Simulation summary

* amorphous In-Ga-O with In:Ga = 2:1, In atom (bonded to 7 O at 2.10 to 2.52 Å), pristine, quenched model 4: r²SCAN with semicore states (remark: such values missed their lab check, which had only other elements; a learned potential made the glass) ¹¹⁵In nuclear quadrupole coupling constant (C_Q) -244 MHz
* amorphous In-Ga-Zn oxide (In:Ga:Zn = 3:1:1), In atom (neighbours O at 2.07, 2.08 and 2.09 Å; H at 1.71 Å; nearest metal Zn at 3.05 Å; 1.71 Å from the defect) at an O vacancy holding one H (charge -1; as H on metal; the missing O was bonded to 3 In and 1 Ga; nearest metals Ga at 1.6 Å, In at 1.8 Å, In at 2.3 Å, In at 2.7 Å and In at 3.4 Å): HSE06 on r²SCAN geometries (remark: such values missed their lab check, which had only other elements; a learned potential made the glass; metals trap two of the electrons, and in HSE06 such forms are almost never as stable as charge +1) ¹¹⁵In nuclear quadrupole coupling constant (C_Q) -291 MHz, electric-field-gradient (EFG) asymmetry η 0.19
* amorphous In-Zn-O with In:Zn = 2:1, In atom (bonded to 5 O; to 6 O without the defect; 2.57 Å from the defect) at an O vacancy with one H 2.5 Å away (charge -1; as H on metal; the missing O was bonded to 4 In; the metals nearest to the vacant site are In at 1.6 Å, In at 1.9 Å, In at 2.4 Å, In at 2.6 Å and Zn at 3.6 Å): HSE06 on r²SCAN geometries (remark: such values missed their lab check, which had only other elements; a learned potential made the glass; it may ionize in a larger cell; metals trap two of the electrons, and in HSE06 such forms are almost never as stable as charge +1) ¹¹⁵In nuclear quadrupole coupling constant (C_Q) 301 MHz
* amorphous In-Ga-O with In:Ga = 3:1, In atom (bonded to 5 O; 3.48 Å from the defect) at interstitial H (charge -1; as H on metal; nearest metals In at 1.8 Å, In at 2.1 Å, In at 2.8 Å, In at 2.9 Å and In at 3.5 Å): HSE06 on r²SCAN geometries (remark: such values missed their lab check, which had only other elements; a learned potential made the glass; usually not the lowest form at this charge) ¹¹⁵In nuclear quadrupole coupling constant (C_Q) 276 MHz
* amorphous In-Zn-O with In:Zn = 5:1, In atom (bonded to 6 O; 3.50 Å from the defect) at an O vacancy (charge 0; the missing O was bonded to 4 In; nearest metals In at 1.9 Å, In at 2.3 Å, In at 2.5 Å, In at 2.7 Å and Zn at 3.1 Å): LAK on r²SCAN geometries (remark: such values missed their lab check, which had only other elements; a learned potential made the glass; it may ionize in a larger cell) ¹¹⁵In nuclear quadrupole coupling constant (C_Q) -92 MHz
* amorphous In-Ga-Zn oxide (In:Ga:Zn = 10:1:1), In atom (bonded to 5 O; 3.65 Å from the defect) at interstitial H (charge -1; as H on metal; nearest metals In at 1.8 Å, Zn at 2.2 Å, In at 2.8 Å, In at 3.2 Å and In at 3.2 Å): DFT (r2SCAN) (remark: such values missed their lab check, which had only other elements; a learned potential made the glass; usually not the lowest form at this charge; includes a lasting rearrangement of the glass) ¹¹⁵In nuclear quadrupole coupling constant (C_Q) 324 MHz, electric-field-gradient (EFG) asymmetry η 0.69
* am-InGaZnO₄, In atom (bonded to 5 O; 3.66 Å from the defect) at interstitial H (charge -1; as H on metal; nearest metals Zn at 1.6 Å, In at 1.9 Å, Zn at 2.5 Å, Ga at 3.5 Å and Ga at 3.5 Å): DFT (r2SCAN) (remark: such values missed their lab check, which had only other elements; a learned potential made the glass; usually not the lowest form at this charge; the sign means little, as η is near 1) ¹¹⁵In nuclear quadrupole coupling constant (C_Q) 183 MHz, electric-field-gradient (EFG) asymmetry η 0.90
* am-In₂O₃, In atom (bonded to 6 O; 2.88 Å from the defect) at interstitial H (charge -1; as a hydroxyl; nearest metals In at 2.6 Å, In at 2.7 Å, In at 2.7 Å, In at 2.8 Å and In at 2.9 Å): HSE06 on r²SCAN geometries (remark: such values missed their lab check, which had only other elements; a learned potential made the glass; it may ionize in a larger cell; metals trap two of the electrons, and in HSE06 such forms are almost never as stable as charge +1; includes a lasting rearrangement of the glass) ¹¹⁵In nuclear quadrupole coupling constant (C_Q) -189 MHz
* amorphous In-Ga-Zn-O (In:Ga:Zn = 3:2:1), In atom (bonded to 5 O at 2.06 to 2.40 Å), pristine, quenched model 6: LAK on r²SCAN geometries (remark: such values missed their lab check, which had only other elements; a learned potential made the glass) ¹¹⁵In nuclear quadrupole coupling constant (C_Q) 137 MHz
* amorphous In-Zn-O with In:Zn = 1:1, In atom (bonded to 5 O; 3.34 Å from the defect) at an O vacancy (charge +2; the missing O was bonded to 3 In and 1 Zn; nearest metals Zn at 1.8 Å, In at 2.5 Å, In at 2.7 Å, In at 2.7 Å and Zn at 3.0 Å): HSE06 on r²SCAN geometries (remark: such values missed their lab check, which had only other elements; a learned potential made the glass; includes a lasting rearrangement of the glass) ¹¹⁵In nuclear quadrupole coupling constant (C_Q) -107 MHz
* amorphous In-Ga-Zn-O (In:Ga:Zn = 2:1:3), In atom (bonded to 6 O; to 5 O without the defect; 3.62 Å from the defect) at interstitial H (charge -1; as H on metal; nearest metals Zn at 1.7 Å, In at 1.9 Å, Zn at 2.9 Å, Zn at 3.4 Å and Ga at 3.5 Å): HSE06 on r²SCAN geometries (remark: such values missed their lab check, which had only other elements; a learned potential made the glass; usually not the lowest form at this charge; includes a lasting rearrangement of the glass) ¹¹⁵In nuclear quadrupole coupling constant (C_Q) -232 MHz
* amorphous In-Ga oxide (In:Ga = 1:2), In atom (bonded to 5 O; 2.87 Å from the defect) at interstitial H (charge +1; as a hydroxyl; nearest metals Ga at 2.5 Å, In at 2.9 Å, In at 2.9 Å, Ga at 3.0 Å and Ga at 3.2 Å): LAK on r²SCAN geometries (remark: such values missed their lab check, which had only other elements; a learned potential made the glass; the structure isn't a minimum in HSE06) ¹¹⁵In nuclear quadrupole coupling constant (C_Q) -218 MHz
* amorphous In-Ga-Zn-O (In:Ga:Zn = 1:1:4), In atom (bonded to 6 O at 2.13 to 2.34 Å), pristine, quenched model 5: r²SCAN with semicore states (remark: such values missed their lab check, which had only other elements; a learned potential made the glass) ¹¹⁵In nuclear quadrupole coupling constant (C_Q) -114 MHz
* amorphous In-Ga-Zn-O (In:Ga:Zn = 1:4:1), In atom (with a share of the trapped electrons; neighbours O at 2.08, 2.17 and 2.19 Å; nearest metal Ga at 2.67 Å; 1.57 Å from the defect) at an O vacancy (charge 0; the missing O was bonded to 1 In, 1 Ga and 1 Zn; nearest metals Ga at 1.5 Å, In at 1.6 Å, Zn at 2.2 Å, Ga at 3.3 Å and Ga at 3.6 Å): HSE06 on r²SCAN geometries (remark: such values missed their lab check, which had only other elements; a learned potential made the glass) ¹¹⁵In nuclear quadrupole coupling constant (C_Q) -360 MHz, electric-field-gradient (EFG) asymmetry η 0.46
* amorphous In-Ga-Zn-O (In:Ga:Zn = 2:3:1), In atom (bonded to 6 O; 3.48 Å from the defect) at interstitial H (charge +1; as a hydroxyl; nearest metals Ga at 2.4 Å, Ga at 2.5 Å, Ga at 3.2 Å, Ga at 3.2 Å and In at 3.5 Å): LAK on r²SCAN geometries (remark: such values missed their lab check, which had only other elements; a learned potential made the glass; includes a lasting rearrangement of the glass; the sign means little, as η is near 1) ¹¹⁵In nuclear quadrupole coupling constant (C_Q) 156 MHz